Calculated properties

monoclinic Y2Pd6Al (C2/m, monoclinic) was studied in DFT (r2SCAN), where its calculated band-gap energy equals 0.00 eV.
cubic Na2O (Fd-3m, cubic) (under biaxial strain of -2% in the (111) plane) was studied in DFT (PBEsol), where its calculated band-gap energy equals 1.27 eV.
Within DFT (PBEsol), hexagonal CdZn5 (P-62m, hexagonal) is found to have a calculated band-gap energy of 0.00 eV.
Within TM, Sn9Si7 (P3m1) (remark: doubtful: the cell isn't fully relaxed) is found to have a calculated band-gap energy of 0.00 eV.
Fe4Pt4Ni (I4/mmm) (at 8 GPa) was studied in HSE12, where its calculated band-gap energy equals 0.00 eV.
zincblende VS was studied in hybrid DFT (HSE06), where its calculated band-gap energy equals 0.00 eV.
LaFeSnN (P4/nmm) (spins alternating (100) planes) was studied in hybrid DFT (HSE06), where its calculated band-gap energy equals 0.00 eV.
tetragonal Sr4Bi2Se (I4/mmm, tetragonal) was studied in r2SCAN0, where its calculated band-gap energy equals 1.48 eV.